First-principles data

| crystal | method | remark | result |
|---|---|---|---|
| tetragonal BaTe3 (001)/zinc-blende BN (100) interface | r2SCAN+rVV10 | - | shortest interatomic distance across the interface 2.34 Å |
| hexagonal CuS (0001)/rhombohedral AlF3 (10-11) interface | r2SCAN+rVV10 | - | shortest interatomic distance across the interface 2.62 Å; interface dipole potential -0.08 eV |
| post-perovskite CaPtO3 (010)/rhombohedral YOF (0001) interface | r2SCAN+rVV10 | - | shortest interatomic distance across the interface 2.47 Å; interface dipole potential -0.27 eV |
| P3221 SiO2(10-10) on Pnma TaVO5(100) | r2SCAN+rVV10 | - | shortest interatomic distance across the interface 1.61 Å |
| cubic BeS (110)/cubic SiC2N4 (110) interface | r2SCAN+rVV10 | - | shortest interatomic distance across the interface 3.36 Å |
| tetragonal NbP (001)/rhombohedral Ba3W2O9 (11-20) interface | r2SCAN+rVV10 | - | shortest interatomic distance across the interface 2.96 Å; interface dipole potential 0.66 eV |
| tetragonal NbAs (001)/cubic Sc2O3 (100) interface | r2SCAN+rVV10 | - | shortest interatomic distance across the interface 1.96 Å; interface dipole potential 0.41 eV |
| cubic Fe (110)/tetragonal NbP (001) interface | r2SCAN+rVV10 | the work of separation and contact potential missed their lab checks | shortest interatomic distance across the interface 2.24 Å; work function difference (Fe minus NbP) 0.52 eV |
| P42/mnm SnO2(100) on P3221 SiO2(10-10) | r2SCAN+rVV10 | - | shortest interatomic distance across the interface 1.66 Å |